Calculated properties

DFT (PBEsol) run on Sc2GaC (R3m) finished: lowest zone-centre optic mode frequency (negative when imaginary) = 87.32 cm⁻¹